Computed values

bare TiN(100) surface, reaction Ru(chd)(CO)3 → Ru(chd)(CO)2* + CO* (Ru(chd)(CO)3 = tricarbonyl(1,3-cyclohexadiene)ruthenium), 1.16 nm² slab cell, gas phase at 10 Pa by transition-state theory on r2SCAN+rVV10 (remark: this method missed its lab check on sticking probabilities; the product can fall back, so it assumes a further step that takes 1 s) -> log10(r_net / s⁻¹) per site at 150 °C, competing reactions neglected 1.2, log10(r_net / s⁻¹) per site at 250 °C, competing reactions neglected -0.1, log10(r_net / s⁻¹) per site at 350 °C, competing reactions neglected -2.5, log10(r_net / s⁻¹) per site at 450 °C, competing reactions neglected -4.2
reaction Ru(dmbd)(CO)* → Ru(dmbd)* + CO* on Ru(0001), dmbd: 2,3-dimethylbutadiene by non-spin-polarized r2SCAN+rVV10//rev-vdW-DF2 (remark: the same calculation in rev-vdW-DF2 missed its lab check; these minima needn't be the lowest) -> ΔE‡_fwd relative to the local minimum adjoining the TS on the reactant side 0.075 eV, intrinsic reverse barrier from the local minimum adjoining the transition state on the product side 0.003 eV
the gas-phase dissociation YOF⁺ → YF⁺ + O by ωB97M-V//ωB97X-D3(BJ) (remark: not checked against measurements) -> dissociation energy (T = 0 K) 4.27 eV
gaseous SnMe(NH2)3⁻, doublet, anion of: triamido(methyl)tin by ωB97X-D3(BJ) (remark: the ion is at best metastable) -> zero-point vibrational energy (ZPVE) 2.963 eV
Si (Fd-3m, no. 227), Ag interstitial at the (111) intrinsic stacking fault, q = +1 by HSE06 on r2SCAN geometries (VASP) (remark: not checked against measurements) -> segregation energy for the most stable site in the planar fault, with negative values meaning binding -0.266 eV
w-AlN(0001) capacitor with SrO-terminated SrIrO3(001) electrodes under short-circuit boundary conditions, 8 cation monolayers, cubic SrIrO3 perovskite epitaxially strained to the film, atomically sharp interfaces, single domain by PBEsol on r2SCAN+rVV10 geometries (remark: the same calculation in HSE06 missed its lab check; an electrode reconstructed; carriers spilled into the film in r2SCAN+rVV10, so barriers and fields reflect a pinned band edge, not the interface) -> φ_Bn at the interface where P points from the electrode into the film 4.34 eV, n-type Schottky barrier with polarisation pointing towards the interface 1.59 eV, Schottky barrier for holes Φ_Bp (P away from the contact) -0.22 eV, φ_Bp at the interface where P points from the film into the electrode 2.53 eV
SiCl3N(C(CH3)(NCH3))(CH3)_ad → Me-amd_ad + SiCl3_ad at the (100) surface of Ni2Si (δ phase, Ni-terminated, b < a < c), Me-amd: N,N'-dimethylacetamidinate by harmonic transition-state theory on optB88-vdW//rev-vdW-DF2 (remark: the same calculation in rev-vdW-DF2 missed its lab check on barriers; DFT didn't follow the whole path; further bonds break past the saddle) -> lg(k_rev/s⁻¹) at 300 °C, site-normalised, unit coverages -0.8, reactive sticking coefficient at 300 °C (log10) 0.0
interstitial Zn in organosilicate glass (SiCOH), CH3/Si = 1/3, q = +2, midgap Fermi level, mean over the most stable site in each supercell by DFT-r2SCAN (remark: not checked against measurements; the glass is a bond-switching model) -> formation energy in the Zn-rich limit (bulk Zn reference) 3.50 eV, E_sol (ref. free Zn atom) 2.02 eV